## ordered Sb2Se0.5Te2.5 (space group Cm)
HSE06+D3 results
calculated largest spacing between adjacent energy levels near the Fermi level: 0.472 eV
calculated HOMO-LUMO gap: 0.472 eV

## MgAg6Bi (space group P-6m2), point defect Au_Ag (site 2 of 2), 1 of 18 replaced
DFT-PBEsol results
density of electronic states g(E) within roughly 0.4 eV on either side of the Fermi level: 0.328 states/eV per atom

## Co4PtNiAl2 (space group C2/m), point defect Ge_Al, 1 of 8 replaced
DFT-PBEsol results
density of electronic states g(E) within roughly 0.4 eV on either side of the Fermi level: 1.122 states/eV per atom
spin polarisation in the vicinity of the Fermi level: -50.47 %
total spin magnetic moment of the cell: 21.48 μ_B
largest atomic spin magnetic moment: 1.332 μ_B

## Bi3InS6 (space group P2_1/m), (010) slab, film thickness 6.0 Å
HSEsol results
calculated smallest direct gap: 1.983 eV

## ordered Sn0.2Ge0.8S0.8Te0.2 (space group R3m), (11-20) slab, film thickness 3.9 Å
DFT-PBEsol results
E_surf: 0.21 J/m2

## CdMn2Br6, sheet
DFT-HSE06 results
calculated largest spacing between adjacent energy levels near the Fermi level: 4.204 eV
calculated HOMO-LUMO gap: 4.204 eV
largest atomic spin magnetic moment: 4.572 μ_B

## FeRh4Si2 (space group R-3m)
PET-OMat-S (machine-learned potential) results
remark: without LO-TO splitting
highest phonon wavenumber at q = 0 (without LO–TO splitting): 310 1/cm

## Y8InSe4 (space group I4/m), (101) slab, film thickness 3.8 Å
HISS results
calculated Eg: 0.00 eV

## CsPbInBr4Cl2 (space group C2)
SevenNet-l3i5 (machine-learned potential) results
transverse sound velocity vt of the polycrystalline aggregate: 1.010 km/s
Debye temperature from elastic constants: 96.43 K

## RbAgO2 (space group Pmmm)
DFT-HSE06 results
a-axis length: 3.027 angstrom
b-axis lattice constant: 3.869 angstrom
unit-cell edge length c: 6.033 angstrom

## RbCl3 (space group P-1), point defect Se_Cl (site 2 of 3), 1 of 18 replaced
PBEsol+SOC results
total spin magnetic moment of the cell: 0.946 μ_B
largest atomic spin magnetic moment: 0.404 μ_B
maximum on-site orbital magnetic moment (absolute value): 0.056 μ_B

## Ca2VO3 (space group C2/m), neutral point defect Vac_O (next to 3 Ca and 3 V), 48-atom supercell, referenced to the pure elements
DFT-HSE06 results
remark: doubtful: it includes the strain energy of another functional's geometry
E_form: 6.18 eV